At the HSE06 level, V_Ge near the interface of Si0.75Ge0.25 grown pseudomorphically on Si(001) (depth in Si0.75Ge0.25 = 7.6 Å relative to interface 1, first-shell neighbours 2×Ge, 2×Si) (remark: one site in one model) shows a net spin moment (charge state -2) of 0.00 μB and a shortest distance across the vacancy, Si-Si (charge state -2) of 2.61 Å.
According to ωB97M-V//ωB97X-D3(BJ), the gas-phase dissociation InCl3(PMe3)⁻ → InCl3⁻ + PMe3 (remark: not checked against measurements) has a dissociation energy at 0 K of 0.39 eV.
At the optB88-vdW//rev-vdW-DF2 level, cyclo[CH(SiCl2)CHCHCHCH]* → Cp(ads) + SiCl2* on the Si-terminated (111) surface of NiSi2 (remark: not checked against measurements) shows a reaction energy (each species adsorbed separately) of 0.67 eV.
At the RPBE//r2SCAN+rVV10 level, the etch step (*N)2(*NH)Si(NH2) + HF(g) + HF(g) → (*N)(*NH)SiF(NH2) + *NH + HF(g) (HF breaking the Si-N back bond (to *N), with a second HF as the proton's relay) on amorphous Si3N4 with 4.3 NH2 and 4.3 NH per nm² (at the Si that starts bonded to N at 1.71, N at 1.71, N at 1.81 and N at 1.85 Å, whose 1.81 Å bond breaks, 1.16 nm² cell) (remark: not checked against measurements; a better way to the gas may need less; its edge-sharing tetrahedra may be unusually reactive; one patch of a glass that a learned potential made; one site of one small amorphous model; the surface is metastable, as it has a lower form) shows a desorption energy of the gaseous product of 0.30 eV.
At the r2SCAN with a full core hole level, an O atom (neighbours Ga at 1.88 Å (which has 5 O), Ga at 1.89 Å (4 O), In at 2.17 Å (5 O)) in amorphous In-Ga oxide (In:Ga = 1:1) (defect-free, quenched sample 1, 1 eV broadening, energy scale calibrated to ZnO's measured peak) (remark: not checked against measurements; a learned potential made the glass) shows a peak cross-section of the O K-edge absorption (1st of 4 peaks) of 1.11 Mb, a peak cross-section of the O K-edge absorption (2nd of 4 peaks) of 0.80 Mb, a peak cross-section of the O K-edge absorption (3rd of 4 peaks) of 0.49 Mb and a peak cross-section of the O K-edge absorption (4th of 4 peaks) of 0.44 Mb.
At the r2SCAN ΔSCF on r2SCAN+rVV10 geometries level, a Si atom (in Cl3Si; bonded to 3 Cl, and to Ni of the surface) of reacted SiCl4 (split into Cl3Si (on Al and Ni) and Cl (on Al and Ni)) on bare NiAl(110) (coverage 1.08 per nm²) (remark: its lab check passed, but had no case like this; other products may be lower) shows a core-level Si 2p3/2 binding energy (from the Fermi level, calibrated to one measured line) of 101.62 eV.
According to CCSD(T)//PBE0-D3(BJ), the gas-phase reaction Ge(vinyl)Cl3 → GeHCl3 + C2H2 (remark: not checked against measurements) has an activation enthalpy at 298 K (one step) of 410.7 kJ/mol.
According to ωB97M(2)//PBE0-D3(BJ), the gas-phase reaction SbCl2(NCO) → SbCl2 + NCO (remark: not checked against measurements) has a bond dissociation enthalpy at 298 K of 333.2 kJ/mol.
According to ωB97M-V//ωB97X-D3(BJ), gaseous Ir(OMe)2 (name: dimethoxoiridium) (remark: a ground state's spin is unsure) has an electronic energy of the quartet relative to the doublet of 0.13 eV.
At the ωB97X-D3(BJ) level, gaseous Mo(CO)2(N2)⁻ (doublet, anion of: dicarbonyl(dinitrogen)molybdenum) shows a zero-point energy of 0.679 eV, a lowest harmonic wavenumber of 88 cm-1 and a highest harmonic wavenumber of 2233 cm-1.
At the r2SCAN+rVV10 level, a surface Cu atom (bonded to 9 Cu, and to Cl of the adsorbate; level with the adsorbate-free surface's top heavy atom; one of 9 alike) beside the adsorbed product of the step MoCl3* → MoCl2* + Cl* (earlier: MoCl5 dissociates at its bond to Cl, then the fragment gives Cl to the face) on pristine Cu(111) (surface concentration Γ = 1.14 nm⁻²) (remark: the product may have lower forms) shows a shortest bond length Cu-Cu of 2.48 Å, a longest bond length Cu-Cu of 2.58 Å and a bond length Cu-Cl (to the adsorbate) of 2.35 Å.
At the B2GP-PLYP-D3(BJ)//ωB97X-D3(BJ) level, the gas-phase dissociative electron attachment e⁻ + SiMe2Ph → SiMePh⁻ + CH3 (remark: not checked against measurements) shows a thermochemical threshold energy at 0 K of 1.82 eV.